DFT results

IrBaLiH6 [P3m1]; PBEsol; net moment 0.00 μB per atom